Compound & Space group & System & Method & Result \\
\hline
AuBe5-type LuCu$_5$ & - & (1 0 0) slab, top layer 2 Cu, then Lu and, on the other side, top layer Cu, then 2 Cu & r²SCAN & γ$_{avg}$ 1.62 J m⁻²; azimuthally averaged mean surface stress (tensile > 0) 0.7 N/m \\
Ti3Sn5S12 & Pm & (001) surface, ending in S over Sn and, on the other side, ending in S over Sn and S & r2SCAN+rVV10 & γ$_{avg}$ 0.27 J m⁻²; azimuthally averaged mean surface stress (tensile > 0) 0.2 N/m \\
Cu3Au-type CrPt$_3$ & - & (1 0 0) slab, top layer CrPt, then 2 Pt and CrPt and, on the other side, top layer 2 Pt, then CrPt & r²SCAN & γ$_{avg}$ 2.23 J m⁻²; azimuthally averaged mean surface stress (tensile > 0) 1.8 N/m \\
NiCo2S4 & Fd-3m & (110) surface, ending in NiCoS2 over S and, on the other side, ending in S over Co & r²SCAN & γ$_{avg}$ 1.18 J m⁻²; azimuthally averaged mean surface stress (tensile > 0) 0.5 N/m \\
ScZrAl$_2$ & P4/mmm & (0 0 1) slab, top layer Al, then Zr and, on the other side, top layer Sc, then Al & r²SCAN & γ$_{avg}$ 1.79 J m⁻²; azimuthally averaged mean surface stress (tensile > 0) -0.1 N/m \\
Cu2HgGeTeSe3 & Cm & (001) surface, ending in half a plane of Cu over 2 Se and, on the other side, ending in half a plane of Cu over Te & r2SCAN+rVV10 & γ$_{avg}$ 0.44 J m⁻²; azimuthally averaged mean surface stress (tensile > 0) 0.2 N/m \\
NiSi$_3$P$_2$ & P1 & ($\bar{1}$ 1 2) slab, top layer 2 Si, then Si and, on the other side, top layer SiP, then P & r²SCAN & γ$_{avg}$ 1.12 J m⁻²; azimuthally averaged mean surface stress (tensile > 0) 0.4 N/m \\
Ca$_2$MgIr$_4$Ge$_3$ & P$\bar{4}$m2 & (0 0 1) slab, top layer Ge, then 2 Ir and, on the other side, top layer Ca, then Ir & r²SCAN & γ$_{avg}$ 1.36 J m⁻²; azimuthally averaged mean surface stress (tensile > 0) 1.2 N/m \\
Ni8N & Fm-3m & (110) surface, ending in Ni4N over 4 Ni and, on the other side, ending in 4 Ni over Ni4N & r²SCAN & γ$_{avg}$ 2.23 J m⁻²; azimuthally averaged mean surface stress (tensile > 0) 1.6 N/m \\
PdPt$_3$Cu$_2$ & P$\bar{3}$m1 & (10$\bar{1}$1) slab, top layer 3 Pt, then PdCu$_2$ and, on the other side, top layer PdCu$_2$, then 3 Pt & r²SCAN & γ$_{avg}$ 2.04 J m⁻²; azimuthally averaged mean surface stress (tensile > 0) 1.5 N/m \\
LaNiBi & F$\bar{4}$3m & (1 0 0) slab, top layer Ni, then LaBi and, on the other side, top layer LaBi, then Ni & r²SCAN & γ$_{avg}$ 0.87 J m⁻²; position of filled surface states above the valence band edge 0.24 eV; bulk CBM minus lowest unoccupied surface-state energy 0.15 eV; azimuthally averaged mean surface stress (tensile > 0) -0.3 N/m \\
MgCu2-type NdPt$_2$ & - & (3 3 1) slab, top layer Pt, then Nd and, on the other side, top layer Nd, then 3 Pt & r²SCAN & γ$_{avg}$ 1.51 J m⁻²; azimuthally averaged mean surface stress (tensile > 0) 1.7 N/m \\
Sc$_3$AgAl$_3$Si$_2$ & P$\bar{6}$2m & (11$\bar{2}$0) slab, top layer Sc, then AgSi$_2$ and, on the other side, top layer 2 Sc, then Al & r²SCAN & γ$_{avg}$ 1.27 J m⁻²; azimuthally averaged mean surface stress (tensile > 0) 1.6 N/m \\
Ni3VTe2Se2 & Cmm2 & (310) surface, ending in Se (out of TeSe) over Ni, Te (out of TeSe), NiV (out of Ni2V) and TeSe and, on the other side, ending in Ni (out of Ni2V) over Se (out of TeSe), Te (out of TeSe) and Ni2V & r²SCAN & γ$_{avg}$ 0.51 J m⁻²; azimuthally averaged mean surface stress (tensile > 0) -0.1 N/m \\
Ba5Se4S & Immm & (001) surface, ending in half a plane of BaSe over BaSe, BaSe and BaS and, on the other side, ending in half a plane of BaSe over BaSe and BaS & r2SCAN+rVV10 & γ$_{avg}$ 0.65 J m⁻²; position of filled surface states above the valence band edge 0.22 eV; azimuthally averaged mean surface stress (tensile > 0) 0.4 N/m \\
ZrS & I4$_1$md & (0 0 1) slab, top layer S, then Zr and, on the other side, top layer Zr, then S & r²SCAN & γ$_{avg}$ 1.57 J m⁻²; azimuthally averaged mean surface stress (tensile > 0) 1.8 N/m \\
Ag$_2$Ga$_2$TeSe$_3$ & C2 & (1 1 0) slab, top layer Ag, then Se and, on the other side, top layer Te, then Ga & r2SCAN+rVV10 & γ$_{avg}$ 0.47 J m⁻²; azimuthally averaged mean surface stress (tensile > 0) 0.3 N/m \\
SrAg$_2$GeSi & I4mm & (1 0 1) slab, top layer a half-occupied layer of Sr, then Ag and Ge and, on the other side, top layer a half-occupied layer of Sr, then Ag and Si & r²SCAN & γ$_{avg}$ 0.95 J m⁻²; azimuthally averaged mean surface stress (tensile > 0) 0.5 N/m \\
Ti$_5$NbSb$_2$ & P$\bar{4}$m2 & (0 0 1) slab, top layer Ti, then Sb and, on the other side, top layer Sb, then 2 Ti & r²SCAN & γ$_{avg}$ 1.66 J m⁻²; azimuthally averaged mean surface stress (tensile > 0) 1.8 N/m \\
CaAgAs & P$\bar{6}$2m & (11$\bar{2}$0) slab, top layer Ag, then 2 Ag and, on the other side, top layer 2 Ca, then Ca & r²SCAN & γ$_{avg}$ 1.04 J m⁻²; azimuthally averaged mean surface stress (tensile > 0) 0.3 N/m \\
In$_4$As$_3$P & Pmm2 & (0 1 0) slab, top layer InP, then InAs and, on the other side, top layer InAs, then InAs and InAs & r2SCAN+rVV10 & γ$_{avg}$ 0.75 J m⁻²; azimuthally averaged mean surface stress (tensile > 0) 0.4 N/m \\
Cs$_2$LiVO$_4$ & Cmc2$_1$ & (0 4 1) slab, top layer Cs, then CsO, O and V and, on the other side, top layer Cs, then O, CsLi, 2 O, Li and V & r²SCAN & γ$_{avg}$ 0.29 J m⁻²; position of filled surface states above the valence band edge 0.32 eV; azimuthally averaged mean surface stress (tensile > 0) 0.3 N/m \\
CaGa$_2$S$_4$ & Fddd & (0 0 1) slab, top layer a half-occupied layer of Ca, then S, Ga$_2$S$_2$, S, Ca and S & r²SCAN & γ$_{avg}$ 0.52 J m⁻²; position of filled surface states above the valence band edge 0.37 eV; azimuthally averaged mean surface stress (tensile > 0) -0.3 N/m \\
La$_3$In$_4$Ge & I4/mcm & (1 0 1) slab, top layer Ge, then In and, on the other side, top layer In, then LaIn & r²SCAN & γ$_{avg}$ 0.88 J m⁻²; azimuthally averaged mean surface stress (tensile > 0) 0.0 N/m \\